Simulation summary

crystal  symmetry  theory  result
tetragonal TaGaO₄  I4₁md  r2SCAN+rVV10  volume per atom 11 Å3/atom
NaLi2GaP2  P-4m2  DD-r2SCANH with spin-orbit coupling  calculated band gap 1.9 eV